1. α-cristobalite SiO2(101) surface with 4.9 single silanol groups per nm², surface O atom (bonded to Si, and to Sn of the adsorbate; 0.4 Å below the adsorbate-free surface's top heavy atom) beside the adsorbed product of the step Sn-O-H* + HfCl4 → Sn-O-HfCl3* + HCl (earlier: SnCl4 binds at O-H and loses Cl as HCl, then H2O replaces the grafted group's Cl with OH, releasing HCl (three times)), adsorption density 0.61 nm⁻²: r²SCAN on r²SCAN+rVV10 geometries (remark: the product may have lower forms) Bader charge on O in the ground state -1.45 e, q_Bader(O) with the core hole (hole charge included) -0.83 e
2. amorphous InGaZnO4 (cooled at 3 K/ps), O atom (bonded to 1 In, 1 Ga and 2 Zn; 3.16 Å from the defect) at an O vacancy (charge 0; the missing O was bonded to 1 Ga and 3 Zn; nearest metals Ga at 1.6 Å, Zn at 1.8 Å, Zn at 1.8 Å, Zn at 3.1 Å and Ga at 3.4 Å): DFT (r2SCAN) (remark: not checked against measurements; a learned potential made the glass; with the core hole its sign may differ) O 1s XPS binding energy shift (initial-state approximation) referenced to the mean of all O sites in the defect-free film 0.44 eV, initial-state chemical shift of the O 1s XPS binding energy from the same atom's defect-free value -0.07 eV
3. Ru–CH2CHCHCH bond cleavage in adsorbed Ru(CH2CHCHCH), giving Ru* + CH2CHCHCH*, on Ru(0001): optB88-vdW//rev-vdW-DF2 (remark: the same calculation in rev-vdW-DF2 missed its lab check) activation energy (Ea) relative to the adsorbed reactant state 0.60 eV
4. wurtzite-type ZnO with calcium substituted on 8.33% of the cation sites, (0001) film, εxx = εyy = +2%, single SQS cell (Zn44Ca4O48): DFT (r2SCAN) (remark: not checked against measurements) electromechanical coupling coefficient k_t² 18.1 %